DFT results

We ran DFT-r2SCAN on TiAu2Zn [Fm-3m] and found that its magnetization M is 0.0 Bohr magnetons per atom.